Computed values

diamond (C), Sn–Mg defect pair (Sn_{C}–Mg_{C}), charge +1, spin 1/2, about Cs symmetry, nucleus: C with 4 C at 1.52 to 1.55 Å, 4.76 Å from the atom with the most spin, mean of 2 alike; PBEsol on HSE06 geometries; ¹³C Fermi contact term a 4.94 MHz; ¹³C anisotropic hyperfine parameter b (A∥ = a + 2b) 1.71 MHz; Voronoi spin population of the atom 0.012 electrons
4H-SiC in P63mc, As on Si's site next to Mg on Si's site, 4H polytype, charge 0, spin 1/2, on the quasi-cubic site of Si and the quasi-cubic site of Si, about C1 symmetry, nucleus: C with 4 Si at 1.88 to 1.90 Å, 2.87 Å from the atom with the most spin, the higher in isotropic coupling's size of 2 such; r²SCAN on HSE06 geometries (remark: in a test radical the isotropic part was over 25% off the all-electron value); ¹³C Fermi contact term a 19.2 MHz; ¹³C anisotropic hyperfine parameter b (A∥ = a + 2b) 6.72 MHz